DFT results

monoclinic Ba₂Bi₂O₅(100) on top of hexagonal AlN(101̄0) by r2SCAN+rVV10 → work of separation 1.31 J/m², shortest distance across 1.78 Å, interface dipole -1.36 eV